Calculated properties

According to RPBE//r2SCAN+rVV10, the reaction PH3(g) → PH2* + H* (dissociative adsorption; PH2 goes to the Ga atom and H to the As atom) at two bonded surface atoms (bare Ga and bare As) on clean (110) surface of GaAs strained in-plane by −3.0% (lateral cell area of 1.27 nm²) (remark: r2SCAN+rVV10 missed its lab check on barriers) has an energy barrier measured from the adsorbed state of 1.43 eV, an energy of the transition state above the separated reactants of 1.28 eV and an energy barrier of the reverse step of 1.13 eV.

At the HSE06-D3(BJ)//r2SCAN+rVV10 with a ωB97M-V cluster correction level, the reaction O-Mg(C5H5)* + N2H4 → O-Mg(NHNH2)* + CpH (co-reactant's ligand exchange; following O-H* + MgCp2 → O-Mg(C5H5)* + CpH; the grafted Mg is bonded to one O and one OH of the surface) on α-cristobalite SiO₂(101) slab with 4.9 single Si–OH groups per square nanometer of surface (lateral cell size 1.63 nm²) (remark: r2SCAN+rVV10 missed its lab check on barriers; a lower path may exist) shows a reaction barrier with respect to the adsorbed initial state of 1.38 eV and a ΔE_TS (vs. separated reactants) of 0.29 eV.

According to rev-vdW-DF2 on r2SCAN+rVV10 geometries, the reaction Si-O + H2 → Si-H + H-O of one molecule with one Si-O bond in borosilicate glass with four B to 15 Si (modelled as Si30B8O72) (at the bond with the lowest transition state found) (remark: barely checked against measurements; the glass is a bond-switching model; probably about 0.2 eV too low, to judge by coupled cluster on molecules) has a barrier height from the molecule's lowest-energy configuration adjacent to the bond of 1.99 eV.

According to RPBE//r2SCAN+rVV10, the reaction SnCl2(g) + H* → SnHCl2* (insertion in a surface bond) at a surface Ge atom on H-terminated Ge(111) (lateral cell area of 1.25 nm²) (remark: not checked against measurements) has an energy barrier measured from the adsorbed state of 1.42 eV, an energy of the transition state above the separated reactants of 1.46 eV, an energy barrier of the reverse step of 1.28 eV and an overall activation energy, largest rise from any state to a later one of 1.46 eV.

According to r2SCAN+rVV10, the reaction O-H* + LaCp3 → O-La(C5H5)2* + CpH (first ligand exchange) on hydroxylated α-Al₂O₃(0001), with 15.3 bridging OH per nm² (lateral cell size 1.37 nm²) (remark: this method missed its lab check on barriers) has a reaction barrier with respect to the adsorbed initial state of 1.39 eV, a ΔE_TS (vs. separated reactants) of -0.08 eV, a transition-state energy relative to the adsorbed products of 1.01 eV and an overall ΔE‡ including the desorption step (greatest rise from any state to any that follows it) of 1.39 eV.

At the RPBE//r2SCAN+rVV10 level, the etch step (*Si)(*SiH)Si(OH)2 + H2O(g) → (*Si)Si(OH)3 + *SiH2 (H2O breaking the Si-Si chain bond; once the site has reacted with 1 H2O) on Si(110), with one H on each top Si atom (1.25 nm² cell) (remark: r2SCAN+rVV10 missed its lab check on barriers) shows an activation energy E_a with respect to the adsorbed reactant state of 1.89 eV, a ΔE_TS vs. isolated reactants of 1.69 eV and an E_a (reverse) of 1.25 eV.

At the r2SCAN+rVV10 level, the etch step (*N)2(*NH)SiF + HCl(g) + NH3(g) → (*N)2SiClF···*NH2 + NH3(g) (HCl adding across the Si-N back bond (to *NH), with NH3 as the proton's relay) on NH₂/NH-terminated β-Si₃N₄(0001) (6.0 NH₂/nm², 6.0 NH/nm²) (1.50 nm² slab model) (remark: this method missed its lab check on barriers; a higher saddle may lie on the way; a proton is already shared or passed in the adsorbed state; the saddle covers only a later part of the step) shows an activation energy E_a with respect to the adsorbed reactant state of 2.91 eV.

According to ωB97M-V//r2SCAN+rVV10, the reaction O-H* + InMe3 → O-InMe2* + CH4 (first ligand exchange) on hydroxylated monoclinic ZrO₂(1̄11) with 2.3 terminal OH, 2.3 bridging OH and 2.3 H₂O per nm² (lateral cell area of 1.33 nm²) (remark: r2SCAN+rVV10 missed its lab check on barriers; other bonds change too) has an energy barrier measured from the adsorbed state of 0.77 eV and an E_a,overall incl. desorption (largest energy increase from any state to a later one) of 0.77 eV.

At the RPBE//r2SCAN+rVV10 level, the ligand transfer F* + Al(NMe2)3 → NMe2* + AlF(NMe2)2, which hands NMe2 to a top Zn atom (originally bonded to 4 F and 1 O) on (101̄0) surface of fluorinated wurtzite-type ZnO, 11.9 F atoms/nm² (A = 1.34 nm² per surface cell) (remark: r2SCAN+rVV10 missed its lab check on barriers; a lower path may exist; its electronic state is in doubt; the surface is metastable, as it has a lower form) shows an energy barrier from the adsorbed state of 1.14 eV, a ΔE_TS (relative to the separated reactants) of 0.29 eV and an E_TS − E_products(ads) of 1.08 eV.

According to rev-vdW-DF2//r2SCAN+rVV10, the reaction OH* + H2O2 → OOH* + H2O (surface group's replacement) on β-Ga₂O₃(010), hydroxylated, terminal OH 5.8 nm⁻², bridging OH 5.8 nm⁻² (lateral cell area of 1.37 nm²) (remark: not checked against measurements) has an energy barrier measured from the adsorbed state of 0.39 eV, an energy of the transition state above the separated reactants of -0.53 eV and a barrier for the back reaction of the adsorbed products of 0.25 eV.

According to rev-vdW-DF2//r2SCAN+rVV10, the ligand transfer O* + GeF4 → O-GeF3* + F*, which hands F to a top Hf atom (originally bonded to 6 O) on unmodified (1̄11) face of monoclinic-phase HfO₂ (A = 1.31 nm² per surface cell) (remark: not checked against measurements; a higher saddle may lie on the way; the saddle covers only a later part of the step) has an energy barrier from the adsorbed state of 0.00 eV, a ΔE_TS (relative to the separated reactants) of -2.26 eV and an overall energy barrier (largest energy rise from any state to any later state) of 0.00 eV.

According to RPBE//r2SCAN+rVV10, the reaction SiH3(NiPr2) → SiH3* + NiPr2* (dissociative adsorption) on (110)-oriented Mo surface carrying 50% of a monolayer of O in threefold hollows with 2×1 ordering (lateral cell area of 1.12 nm²) (remark: r2SCAN+rVV10 missed its lab check on barriers; a barrierless path may exist; a lower path may exist) has an energy barrier measured from the adsorbed state of 2.03 eV, an energy of the transition state above the separated reactants of 2.91 eV, an energy barrier of the reverse step of 0.66 eV and an overall activation energy, largest rise from any state to a later one of 2.91 eV.